DFT results

Q: What does r2SCAN meta-GGA give for Ti at the Σ13 (510)[001] symmetric tilt grain boundary in bcc Mo (substituting for Mo, 3.95 solute atoms per nm²)?
A: The shortest titanium-molybdenum distance is 2.93 Å, the minimum Ti-Ti distance is 3.15 Å, the Bader charge on the titanium solute is 1.21 e and the dilation normal to the GB plane relative to the clean GB is 0.08 Å.